DFT results

According to LAK, a neutral Ti-on-Pd antisite in TiPdPb (space group F-43m) (24-atom cell) (remark: doubtful: the moment doesn't fit the electron count, so bands are partly filled on this k-mesh) has a net spin moment of the cell of 4.223 μB and a largest spin moment on one atom of 1.287 μB.